Computed values

r2SCAN meta-GGA run on BaSiF₆ (space group R3̄m, No. 166), uniaxial strain ε = +3% along [0001] finished: energy relative to the unstrained cell = 3.953 meV/atom, uniaxial stress, positive in tension = 3.042 GPa
DFT-LDA run on ScAlO3 (space group P21/m), +1.5% biaxial strain in the (100) plane finished: energy relative to the unstrained cell = 3.959 meV/atom, mean in-plane stress, positive in tension = 3.671 GPa
MACE-MPA-0 (machine-learned potential) run on rock-salt ZrN (space group Fm-3m), -0.8% biaxial strain in the (111) plane finished: energy relative to the unstrained cell = 1.961 meV/atom, mean in-plane stress, positive in tension = -3.231 GPa
rVV10 run on B1 CdS, +1% (110) biaxial strain finished: energy relative to the unstrained cell = 1.627 meV/atom, mean in-plane stress, positive in tension = 1.225 GPa